DFT results

compound & case & functional & remark & initial-state O 1s core-level binding energy shift relative to the O average in the defect-free film [eV] & initial-state ΔBE(O 1s) vs. the same atom without the defect [eV] \\
\hline
amorphous InGaZnO4 of low density (5.53 g/cm³) & O atom (neighbours Ga at 1.86 Å (which has 4 O), Zn at 1.96 Å (4 O), Zn at 2.00 Å (4 O), Zn at 2.24 Å (4 O); 2.81 Å from the defect) at interstitial H (charge -1; as H on metal; nearest metals Zn at 1.6 Å, Ga at 2.0 Å, Zn at 3.0 Å, Zn at 3.1 Å and In at 3.2 Å) & r2SCAN & not checked against measurements; a learned potential made the glass; usually not the lowest form at this charge; without the cell's charged background, about 0.2 eV higher per unit of positive charge; with the core hole its sign may differ & 0.26 & -0.54 \\